- YMg9Ag3 (C2/m): r²SCAN density 3.82 g/cm³, energy above competing phases 10 meV/atom, cohesive energy 2.31 eV/atom, states at Fermi level 0.52 per eV per atom
- SbTe (P-3m1): rev-vdW-DF2 net magnetic moment 0.00 μB per atom